Computed values

* gas-phase dissociation SiMe3(hfac) → SiMe2(hfac) + CH3, hfac: hexafluoroacetylacetonato: PBE0-D3(BJ)//ωB97X-D3(BJ) (remark: not checked against measurements) D_0 1.37 eV
* gas-phase dissociation BMe3(SMe2) → BMe2(SMe2) + CH3: CCSD(T)//ωB97X-D3(BJ) (remark: not checked against measurements) D_0 3.81 eV
* reaction BCl<sub>2</sub>(NiPr<sub>2</sub>)(g) → BCl(NiPr<sub>2</sub>)(g) + Cl(g): ωB97M-V//ωB97X-D3(BJ) (remark: not checked against measurements) D_0 5.16 eV
* gas-phase dissociation BMe2(acac) → BMe2 + acac, acac: acetylacetonato: PBE0-D3(BJ)//ωB97X-D3(BJ) (remark: not checked against measurements) D_0 5.49 eV
* gas-phase dissociation CuH(vtms) → Cu(vtms) + H, vtms: vinyltrimethylsilane: CCSD(T)//ωB97X-D3(BJ) (remark: not checked against measurements) D_0 3.61 eV
* gas-phase dissociation CoCp(PMe3) → CoCp + PMe3: ωB97M-V//ωB97X-D3(BJ) (remark: not checked against measurements) D_0 1.86 eV
* gas-phase dissociation LaCl2(NEtMe) → LaCl2 + NEtMe: CCSD(T)//ωB97X-D3(BJ) (remark: not checked against measurements) D_0 3.88 eV
* gas-phase dissociation Y(iPr-fmd)3 → Y(iPr-fmd)2 + iPr-fmd, iPr-fmd: N,N'-diisopropylformamidinato: ωB97M-V//ωB97X-D3(BJ) (remark: not checked against measurements) D_0 5.43 eV
* reaction InCl<sub>2</sub>(NC<sub>4</sub>H<sub>8</sub>)(g) → InCl(NC<sub>4</sub>H<sub>8</sub>)(g) + Cl(g), ligand: pyrrolidino: CCSD(T)//ωB97X-D3(BJ) (remark: not checked against measurements) D_0 3.68 eV
* gas-phase dissociation InCl2(hfac) → InCl(hfac) + Cl, hfac: hexafluoroacetylacetonato: r2SCAN-D4//ωB97X-D3(BJ) (remark: not checked against measurements) D_0 3.79 eV
* gas-phase dissociation SeH(OSiMe3) → Se(OSiMe3) + H: CCSD(T)//ωB97X-D3(BJ) (remark: not checked against measurements) D_0 2.98 eV
* gas-phase dissociation Te(tBu)Cl → TeCl + tBu: PBE0-D3(BJ)//ωB97X-D3(BJ) (remark: not checked against measurements) D_0 1.99 eV
* gas-phase dissociation Pt(OH)(hfac) → Pt(OH) + hfac, hfac: hexafluoroacetylacetonato: r2SCAN-D4//ωB97X-D3(BJ) (remark: not checked against measurements) D_0 3.71 eV
* gas-phase dissociation RuH(iPr-amd)(CO)2 → RuH(CO)2 + iPr-amd, iPr-amd: N,N'-diisopropylacetamidinato: PBE0-D3(BJ)//ωB97X-D3(BJ) (remark: not checked against measurements) D_0 4.18 eV
* gas-phase dissociation Ni(OH)(hfac) → Ni(hfac) + OH, hfac: hexafluoroacetylacetonato: ωB97M-V//ωB97X-D3(BJ) (remark: not checked against measurements) D_0 3.36 eV
* the gas-phase dissociation Ru(CO)3(PH3) → Ru(CO)2(PH3) + CO: CCSD(T)//ωB97X-D3(BJ) (remark: not checked against measurements; some of this molecule's thresholds have a large triples correction) D_0 1.74 eV
* gas-phase dissociation CoCp(CO)(CNMe) → Co(CO)(CNMe) + Cp, CNMe: methyl isocyanide: PBE0-D3(BJ)//ωB97X-D3(BJ) (remark: not checked against measurements) D_0 3.17 eV
* gas-phase dissociation Co(CO)2(NO)(thf) → Co(CO)(NO)(thf) + CO, thf: tetrahydrofuran: ωB97M-V//ωB97X-D3(BJ) (remark: not checked against measurements; spin-contaminated) D_0 0.94 eV
* the gas-phase dissociation Cu(nacnac)(NCMe) → Cu(nacnac) + MeCN, NCMe: acetonitrile, nacnac: N,N'-dimethyl-2,4-pentanediiminato: B2GP-PLYP-D3(BJ)//ωB97X-D3(BJ) (remark: not checked against measurements) D_0 1.05 eV
* unimolecular gas-phase decomposition of SbH<sub>2</sub>(NiPr<sub>2</sub>) to SbH<sub>2</sub> + NiPr<sub>2</sub>: r2SCAN-D4//ωB97X-D3(BJ) (remark: not checked against measurements) D_0 1.70 eV
* gas-phase dissociation Zr(NMe2)3(SMe) → Zr(NMe2)3 + SMe: r2SCAN-D4//ωB97X-D3(BJ) (remark: not checked against measurements) D_0 3.72 eV
* reaction SeH(NiPr<sub>2</sub>)(g) → Se(NiPr<sub>2</sub>)(g) + H(g): ωB97M-V//ωB97X-D3(BJ) (remark: not checked against measurements) D_0 2.59 eV
* the gas-phase dissociation NiCl2(NCMe) → NiCl(NCMe) + Cl, NCMe: acetonitrile: CCSD(T)//ωB97X-D3(BJ) (remark: not checked against measurements) D_0 2.88 eV
* the gas-phase dissociation HfCl4(PH3) → HfCl3(PH3) + Cl: CCSD(T)//ωB97X-D3(BJ) (remark: not checked against measurements) D_0 5.09 eV
* unimolecular gas-phase decomposition of Cr(CO)<sub>5</sub>(PF<sub>3</sub>) to Cr(CO)<sub>4</sub>(PF<sub>3</sub>) + CO: B2GP-PLYP-D3(BJ)//ωB97X-D3(BJ) (remark: not checked against measurements) D_0 2.13 eV
* the gas-phase dissociation SbCl3(thf) → SbCl3 + THF, thf: tetrahydrofuran: PBE0-D3(BJ)//ωB97X-D3(BJ) (remark: not checked against measurements) D_0 0.45 eV
* the gas-phase dissociation Sb(NHMe)3 → Sb(NHMe)2 + NHMe: r2SCAN-D4//ωB97X-D3(BJ) (remark: not checked against measurements) D_0 2.39 eV
* gas-phase dissociation Mo(NtBu)(NH2) → Mo(NH2) + NtBu: CCSD(T)//ωB97X-D3(BJ) (remark: not checked against measurements; a large triples correction; a structure keeps a stray imaginary mode) D_0 4.99 eV
* gas-phase dissociation BMe2(NiPr2) → BMe(NiPr2) + CH3: B2GP-PLYP-D3(BJ)//ωB97X-D3(BJ) (remark: not checked against measurements) D_0 4.12 eV
* gas-phase dissociation CoCp(OH2) → Co(OH2) + Cp: CCSD(T)//ωB97X-D3(BJ) (remark: not checked against measurements; some of this molecule's thresholds have a large triples correction) D_0 3.70 eV
* gas-phase dissociation Si(GeH3)(NMe2)3 → Si(GeH3)(NMe2)2 + NMe2: PBE0-D3(BJ)//ωB97X-D3(BJ) (remark: not checked against measurements) D_0 3.76 eV
* unimolecular gas-phase decomposition of Cr(C<sub>6</sub>H<sub>6</sub>)(CO)<sub>2</sub> to Cr(C<sub>6</sub>H<sub>6</sub>)(CO) + CO: PBE0-D3(BJ)//ωB97X-D3(BJ) (remark: not checked against measurements; a ground state's spin is unsure) D_0 1.55 eV